| Compound | Space group | Case | Method | Ionisation energy [eV] |
|---|---|---|---|---|
| alpha-KHF2 | I4/mcm | (100) surface, 8.2 Å film | PBE | 7.93 |